| Crystal | Symmetry | Method | Result |
|---|---|---|---|
| rhombohedral ordered Cd$_{0.8}$Zn$_{0.2}$Te(11$\bar{2}$0) surface | R3m | r²SCAN | E$_{vac}$ − E$_{VBM}$ 5.52 eV |
| tetragonal AgBiOSe(111) surface | P4/nmm | r²SCAN | surface energy 0.50 J/m^2 |